First-principles data

Ag<sub>2</sub>ZnSiTe<sub>4</sub> [No. 82] / HSE06+D3 / volume 28.4 Å³/atom
KCu<sub>3</sub>O<sub>2</sub> [No. 164] / r2SCAN+rVV10 / volume 17.3 Å³/atom
Ni3MnO6 [R3] / r2SCANh / volume 9.1 Å³/atom
Ga<sub>2</sub>Al<sub>3</sub>SeI<sub>9</sub> [No. 1] / DFT (r2SCAN) / volume 44.3 Å³/atom